Calculated properties

| Compound | System | Theory | Remark | Stable defect charge state q from VBM to CBM of Si [e] |
|---|---|---|---|---|
| interstitial O near the interface of SiO2 on Si(001) under 1.5% biaxial compression | host a-SiO2, depth from interface 1: 6.0 Å, bonded neighbors: 2 Si at q = 0, 2 Si at q = -2 | HISS | one site in one model; shallow levels aren't counted; probably a metastable form; the defect moves or rebonds away from this site; its depth differs with its charge | -2 |
| a Si dangling bond (backed by two N and one O) with B in place of the Si near the interface of Si4O5N2 on Si(001) | 1.9 Å into the amorphous Si4O5N2 from interface 1 | r²SCAN | one site in one model; shallow levels aren't counted | 0.00 |
| a Si dangling bond (backed by two Si and one O) with P in place of the Si near the interface of HfO2/SiO2 on Si(001) | 0.6 Å into the Si from interface 1, the upper (001) face of Si against SiO2 | r²SCAN | one site in one model; shallow levels aren't counted | 0.00 |
| vacant O site near the junction of HfO2 with the (001) surface of Si | in amorphous HfO2, 5.3 Å from interface 1 (HfO2 on the top Si(001) surface), site bonded to 3 Hf | HISS | one site in one model; shallow levels aren't counted; the defect moves or rebonds away from this site; a lower structure may be missing | 2 |
| silicon dangling bond with three silicon neighbors after fluorine addition, close to the interface of Si2N2O with Si(001) | distance from interface 2 into the Si: 1.0 Å | HSE | one site in one model; shallow levels aren't counted; a lower structure may be missing | 0.00 |